Simulation summary

Q: What does PBEsol on HSE06 geometries give for a Cd_Ge center in α-germanium (at the measured lattice, charge 0, spin 1, about C3v symmetry, nucleus: Ge with 4 Ge at 2.41 to 2.45 Å, 2.41 Å from the atom with the most spin, mean of 3 alike) (remark: probably depends on the cell's size; sensitive to the k-mesh; the isotropic part lacks core polarization)?
A: The isotropic ⁷³Ge hyperfine coupling a is 0.45 MHz and the axial ⁷³Ge hyperfine coupling b (A∥ = a + 2b) is -0.24 MHz.

Task: estimate the PBEsol on HSE06 geometries result for N on O's site next to N on O's site in rutile GeO2 [P42/mnm] (charge +1, spin 1/2, about C1 symmetry, nucleus: Ge with 4 O at 1.78 to 1.91 Å and 2 N at 1.92 Å, 1.92 Å from the atom with the most spin) (remark: this charge is never the stable one; the isotropic part lacks core polarization).
Answer: isotropic ⁷³Ge hyperfine coupling a 11.5 MHz and axial ⁷³Ge hyperfine coupling b (A∥ = a + 2b) -0.76 MHz

Q: What does PBEsol on HSE06 geometries give for Ag on Si's site in zinc-blende SiGe [F-43m] (an ordered alloy, charge +1, spin 1, about Cs symmetry, nucleus: Ge with 4 Si at 2.40 Å, 3.84 Å from the atom with the most spin, mean of 2 alike) (remark: the isotropic part lacks core polarization)?
A: The isotropic ⁷³Ge hyperfine coupling a is -3.56 MHz and the axial ⁷³Ge hyperfine coupling b (A∥ = a + 2b) is -0.96 MHz.